PBE predicts that an anti-CdCl2-type Y2C(11-20) slab (film 5.4 angstroms in thickness) has a DOS within ~0.2 eV of EF of 1.212 states/eV per atom.
r2SCAN predicts that the (111) surface of L12 PtNi3 in Pm-3m (10.6 Å film) (remark: doubtful) has a DOS within ~0.2 eV of EF of 0.924 states/eV per atom.
revPBE gives a hexagonal Mo1 N2 Zr1(11-20) slab in P-6m2 (film 7.3 angstroms in thickness) a DOS within ~0.2 eV of EF of 0.434 states/eV per atom.
optB88-vdW gives NiAs-type MoN in P6_3/mmc a DOS within ~0.2 eV of EF of 0.825 states/eV per atom and a mean Fermi velocity ⟨vF⟩ of 3.528 10⁵ m/s.
r2SCAN+rVV10 predicts that a monoclinic Ge2 Si4 Ta3(001) slab in C2 (film 20.0 angstroms in thickness) has a DOS within ~0.2 eV of EF of 0.533 states/eV per atom.
r2SCAN+D4 predicts that tetragonal Cd1 Si3 Sr1 in I4mm has a DOS within ~0.2 eV of EF of 0.296 states/eV per atom.
PBE gives an orthorhombic Co1 Ir1 Ru1(100) slab in Imm2 (film 5.4 angstroms in thickness) a DOS within ~0.2 eV of EF of 1.560 states/eV per atom, a DOS spin polarization near EF of -4.52 % and a largest local spin magnetic moment μ_spin of 1.610 Bohr magnetons.
PBE gives MnZnTe2 in P-3m1 a DOS within ~0.2 eV of EF of 0.413 states/eV per atom, a mean Fermi velocity ⟨vF⟩ of 4.037 10⁵ m/s, a DOS spin polarization near EF of 8.69 % and a largest local spin magnetic moment μ_spin of 4.247 Bohr magnetons.
PBE gives a (0001) film of Co2 Fe3 (~8 Å thick ({111} of the parent cubic lattice)) a DOS within ~0.2 eV of EF of 0.847 states/eV per atom, a DOS spin polarization near EF of -63.23 % and a largest local spin magnetic moment μ_spin of 2.627 Bohr magnetons.
PBE gives an orthorhombic Au1 Ga1(100) slab in Pnma (film 6.2 angstroms in thickness) a DOS within ~0.2 eV of EF of 0.363 states/eV per atom.
revPBE predicts that a (010) film of TiSnO4 (about 10 Å thick ({110} on the underlying tetragonal axes), with S for the outermost O) has a DOS within ~0.2 eV of EF of 0.127 states/eV per atom.
PBEsol predicts that monoclinic Ge5 Nb1 Si1 W2 in Cm has a DOS within ~0.2 eV of EF of 0.315 states/eV per atom.
PBE predicts that orthorhombic Si1 Ti1 in Cmmm has a DOS within ~0.2 eV of EF of 0.570 states/eV per atom and a mean Fermi velocity ⟨vF⟩ of 4.671 10⁵ m/s.
PBE predicts that a hexagonal As1 P1 Rb6(11-20) slab in P-6m2 (film 9.2 angstroms in thickness) (remark: doubtful) has a DOS within ~0.2 eV of EF of 0.441 states/eV per atom.
PBEsol gives the (001) surface of Cu in Fm-3m (14.3 Å film) a DOS within ~0.2 eV of EF of 0.319 states/eV per atom.
r2SCAN predicts that epsilon-HfH2 in I4/mmm has a DOS within ~0.2 eV of EF of 0.154 states/eV per atom.
AM05 gives a fct PtFe(110) slab (film 9.5 angstroms in thickness) a DOS within ~0.2 eV of EF of 0.887 states/eV per atom, a DOS spin polarization near EF of -51.59 % and a largest local spin magnetic moment μ_spin of 3.196 Bohr magnetons.
PBE predicts that the (001) surface of WPdSi in Pnma (7.5 Å film) has a DOS within ~0.2 eV of EF of 0.521 states/eV per atom.
WC gives the (11-20) surface of NbVN2 in P3m1 (6.2 Å film) (remark: doubtful) a DOS within ~0.2 eV of EF of 0.402 states/eV per atom.
RPBE gives a rhombohedral As4 Fe1 Ni1(11-20) slab in R-3m (film 8.2 angstroms in thickness) (remark: doubtful) a DOS within ~0.2 eV of EF of 0.607 states/eV per atom.
revPBE gives a hexagonal La1 Li4 Rb1(11-20) slab in P6/mmm (film 7.8 angstroms in thickness) (remark: doubtful) a DOS within ~0.2 eV of EF of 0.717 states/eV per atom.
PBEsol predicts that the (11-20) surface of TaSi2C3 in P3m1 (9.5 Å film) has a DOS within ~0.2 eV of EF of 0.188 states/eV per atom.
PBE predicts that an orthorhombic Hf1 O4 W1(010) slab in Cmmm (film 10.5 angstroms in thickness) has a DOS within ~0.2 eV of EF of 0.699 states/eV per atom.
PBE gives a (001) film of C1 Ti1 (~11 Å thick, outermost Ti replaced by Zr) a DOS within ~0.2 eV of EF of 0.220 states/eV per atom.